Calculated properties

HSE06 + one-dimensional multiphonon theory gives Ni on Mg's site in MgO (space group Fm-3m) (net spin 2 μB at charge 0 and 1 μB at charge -1) (remark: such values missed their lab check badly, and real capture can be far faster) a direct multiphonon-emission cross section for conduction-band electron capture at 300 K, q = 0 of 2.3e-16 cm², a direct multiphonon-emission cross section for conduction-band electron capture at 150 K, q = 0 of 3.3e-16 cm², a direct multiphonon-emission cross section for conduction-band electron capture at 450 K, q = 0 of 1.8e-16 cm², a nonradiative electron capture coefficient at 300 K, direct multiphonon emission, for a center initially in charge state 0 of 4.5e-09 cm³/s and an E_a of the electron capture cross section around 300 K, defect initially in charge state 0 of -0.01 eV.
rev-vdW-DF2//r²SCAN+rVV10 gives the etch reaction HfF4(s) + 4 CF3COOH(g) → Hf(CF3COO)4(g) + 4 HF(g) of crystalline HfF₄ (space group C2/c) (remark: only r2SCAN+rVV10 has a lab check's verdict) a ΔE_rxn per atom removed (overall reaction) of 2.89 eV.
r²SCAN+rVV10 on rescaled rev-vdW-DF2 geometries predicts that subsurface interstitial N under the Rh(100) surface (the most weakly bound atom of an adsorbed layer of 5.2 N atoms/nm² (3 per cell), with the others left on the surface, most stable site up to 2.15 Å deep) (remark: the same calculation in rev-vdW-DF2 missed its lab check on pure metals) has an E_rel with respect to N_ads of 1.37 eV.
PBEsol on rescaled r²SCAN geometries predicts that a free-standing 0.71 nm thick (111) film of Ag (space group Fm-3m) (3 atomic layers, with 6.9 Cl atoms/nm² adsorbed in an ordered layer on the top face) (remark: this method missed its lab check on elements' work functions) has an average work function of the top and bottom surfaces of 5.25 eV.
hybrid DFT (HSE06) gives Zn on Y's site in cubic Y2O3 (space group Ia-3) (on the Y site with 6 O neighbours at a mean 2.28 Å, net spin 1 μB at charge 0 and 0 μB at charge -1) (remark: the same atoms are lower as another defect; such energies were too low in their lab check) a vertical emission energy for radiative capture of an electron by the defect in charge state 0 of 3.35 eV and a vertical optical transition energy for electron ionization at q = -1 of 5.56 eV.
PBEsol on rescaled r²SCAN geometries predicts that Heᵢ in Pt (space group Fm3̄m, #225) (another low-energy configuration, He with 6 neighboring Pt, 1.97 Å from the closest Pt site of the perfect crystal) (remark: not checked against measurements; run without spin, though r2SCAN would give the crystal moments) has a ZPE-uncorrected site energy measured from the r2SCAN-preferred helium site (2-fold coordinated by platinum) of 0.02 eV.
r²SCAN ΔSCF on r²SCAN+rVV10 geometries predicts that a C atom (in C2H7GaN; bonded to 3 H and C) of the adsorbed product of the step O-GaEt2* + NH3 → O-GaEt(NH2)* + C2H6 (earlier: GaEt3 binds at O-H and loses Et as C2H6) on α-cristobalite SiO2(101) with 4.9 single silanols per nm² (coverage 0.61 per nm²) (remark: its lab check passed, but had no case like this; the product may have lower forms) has a C 1s binding energy (referenced to the vacuum level of the adsorbate-free surface, calibrated to one measured line) of 290.32 eV.
BEEF-vdW on rev-vdW-DF2 geometries gives an ordered monolayer of the amine C6H7N (R-NH2 → RNH2*, R = phenyl) on bare tetragonal SrTiO3(001), TiO2-ended (remark: not checked against measurements; a small difference, which magnifies errors; at one density or more, not every molecule is bonded to the surface) a reaction energy per additional molecule as coverage goes from 3.30 to 4.95 nm⁻² (negative if favourable) of -0.4 eV.
HISS predicts that Au_Ge in rutile GeO₂ (net spin moment: 1 μB for charge 0, 2 μB for charge -1) (remark: such values missed their lab check) has a 0 K emission peak width (FWHM) for capture of a VBM hole by the -1 charge state of 0.69 eV.
HSE06 on r²SCAN geometries gives a Zn atom (neighbours O at 1.92, 1.96 and 1.97 Å; H at 1.64 Å; nearest metal Zn at 2.71 Å; 1.64 Å from the defect) at interstitial H (charge -1; as H on metal; nearest metals Zn at 1.6 Å, In at 1.9 Å, Zn at 2.2 Å, In at 3.2 Å and In at 3.2 Å) in amorphous oxide of In and Zn in the atomic ratio 1:1 (remark: such values missed their lab check; a learned potential made the glass; usually not the lowest form at this charge) a ⁶⁷Zn NQCC (C_Q) of -10.1 MHz and an EFG asymmetry parameter η of 0.72.
DFT (r2SCAN) predicts that C11b MoSi₂ (112)[11̄0] symmetric tilt grain boundary containing interstitial B (area per solute atom of 0.82 nm²) (remark: not checked against measurements) has a lowest segregation energy relative to an interstitial site in bulk MoSi₂ (negative = favored) of -1.34 eV.
DFT (r2SCAN) predicts that an O atom (bonded to 3 In and 1 Zn; 2.76 Å from the defect) at an O vacancy with one H 2.5 Å away (charge -1; as H on metal; the missing O was bonded to 3 In and 1 Zn; the metals nearest to the vacant site are In at 1.6 Å, In at 1.8 Å, Zn at 2.7 Å, In at 2.7 Å and In at 3.3 Å) in amorphous In-Ga-Zn oxide (In:Ga:Zn = 5:1:3) (remark: not checked against measurements; a learned potential made the glass; metals trap two of the electrons, and in HSE06 such forms are almost never as stable as charge +1; without the cell's charged background, about 0.2 eV higher per unit of positive charge; with the core hole its sign may differ) has a ΔE_B(O 1s, initial state) with respect to the pristine-film O average of 0.17 eV and a defect-induced initial-state shift in the O 1s binding energy of the same atom of 0.06 eV.
ωB97M-V//ωB97X-D3(BJ) predicts that the gas-phase formation of NbH₂Cl₃ and HCl from NbHCl₄ and H₂ by protonolysis (remark: this method missed its lab check on transition metals' reaction enthalpies) has an enthalpy change from reactants to products at 298 K of 110.4 kJ mol⁻¹, a Gibbs free energy of the products relative to the reactants at 100 °C and 1 bar of 95.6 kJ mol⁻¹, a Gibbs free energy of the products relative to the reactants at 200 °C and 1 bar of 92.0 kJ mol⁻¹, a Gibbs free energy of the products relative to the reactants at 300 °C and 1 bar of 88.6 kJ mol⁻¹ and a Gibbs free energy of the products relative to the reactants at 400 °C and 1 bar of 85.3 kJ mol⁻¹.
CCSD(T)//ωB97X-D3(BJ) predicts that gas-phase ligand exchange between SiBr₄ and AlI₃ to form SiBr₃I and AlBrI₂ (remark: not checked against measurements) has an enthalpy change from reactants to products at 298 K of 1.4 kJ mol⁻¹.
ωB97X-D3(BJ) gives the gas-phase protolysis Ti(OH)Br3 + H2O → Ti(OH)2Br2 + HBr a d(Ti-Br) for the reacting bond of reactant 1 of 2.32 Å, a Mayer bond order (MBO) of the reactive Ti–Br bond in the first reactant of 1.15, a Ti Hirshfeld charge (first reactant) of 0.41 e, a H–O bond length (reacting bond, second reactant) of 0.96 Å and a Mayer's bond order for the reacting hydrogen-oxygen bond in the second-listed reactant of 1.00.
HSE06 on r²SCAN+rVV10 geometries predicts that Sc-substituted Pbca HfO₂ (antipolar orthorhombic), Sc/(all cations) = 6.25%, compensating O vacancy site fraction = 1.56% (Hf₃₀Sc₂O₆₃ SQS supercell, one configuration, matched to the polar phase's (111) plane at +1% biaxial strain, own lowest-energy orientation) (remark: not checked against measurements) has a calculated band gap (counting any defect levels) of 5.09 eV.
r²SCAN+rVV10 gives a freestanding (001)-oriented tetragonal HfO₂ (P42/nmc) thin film with a thickness of 6 cation layers (indices for (a, b, c) = (3.6, 3.6, 5.2) Å, 1 HCl(ads) per 25 Å² on each side) (remark: not checked against measurements; the film left that phase as it relaxed, and what it became depends on the search; sensitive to the arrangement of H; the k-mesh can miss a band edge) an average ionization potential of the two surfaces of 7.76 eV and an electron affinity referenced to the mean vacuum level of the two surfaces of 3.61 eV.
DFT (r2SCAN) gives vacancy-mediated cadmium diffusion in C1 Mo1 (space group P6̄m2, #187) (C-site substitutional–vacancy pair, vacancy also on the C site) a net Bader charge of the Cd atom in the transition state of -0.01 e, a Cd magnetic moment at the saddle point of 0 Bohr magnetons, a relaxation volume at the saddle point of 17.9 Å³, a minimum Cd-C distance at the transition state of 2.11 Å and a minimum Cd-Mo distance at the transition state of 2.35 Å.
rev-vdW-DF2 predicts that Pd_Nb in the outermost atomic layer of Nb(110) (remark: this method missed its lab check on pure metals) has an energy to replace one niobium atom with palladium using the elemental solids as reservoirs of -1.04 eV and a segregation energy relative to the equivalent site 4.6 Å below the surface (negative if this site is favored) of -0.16 eV.
rev-vdW-DF2//r²SCAN+rVV10 gives the reaction Cl* + H* → HCl(g) (recombinative desorption) at neighbouring atoms of two dimers in one row (Ge-Cl and Sn-H) on hydrogen-passivated (2×1) reconstruction of the germanium (001) surface, outside the reaction site (2.56 nm² simulation cell) (remark: not checked against measurements) a ΔE_rxn (separated products) of 1.52 eV.
PW6B95-D3(BJ)//ωB97X-D3(BJ) gives the exit-channel complex of the protolysis NbHF₄(g) + H₂(g) → NbH₂F₃(g) + HF(g) (singlet spin state) (remark: not checked against measurements) a ΔH(298 K) relative to separated reactants of 132.2 kJ mol⁻¹.
r²SCAN+rVV10 gives the ligand transfer F* + Ga(NMe2)3 → NMe2* + GaF(NMe2)2, which hands NMe2 to a top Al atom (originally bonded to 6 F) on 6-fold site of α-AlF₃(011̄2) (in-plane supercell area: 1.92 nm2) (remark: the saddle may be that of another motion) a ΔZPE of activation from the adsorbed state of -0.07 eV and a ΔZPE‡ (separated reactants → TS) of 0.04 eV.
RPBE on rescaled r²SCAN geometries predicts that the V_Ti–P complex in Si2 Ti1 (space group Cmcm, #63) (remark: not checked against measurements; the lowest interstitial has a host atom off its site, which may take a high barrier to reach; in the undisturbed crystal it would dissolve less, bind to vacancies more strongly and perhaps move faster) has a log₁₀ c_v for 50% P trapping at 100 °C (c_v in vacancies per host atom) of -37.6, a log₁₀ c_v for 50% P trapping at 400 °C (c_v in vacancies per host atom) of -20.8 and a log₁₀ c_v for 50% P trapping at 800 °C (c_v in vacancies per host atom) of -13.0.
hybrid DFT (HSE06) gives B_Te in Bi1 Sb1 Te3 (space group P2/m, #10) (ordered alloy, 2n site, 1 Sb + 2 Bi nearest neighbours at a mean 3.04 Å) (remark: an unsure finite-size correction; spin-orbit coupling matters here, and is left out; a charge may not be stable; this method missed its lab check) a (-/3-) CTL above the VBM of 0.55 eV and a (-/3-) CTL below the CBM of 0.09 eV.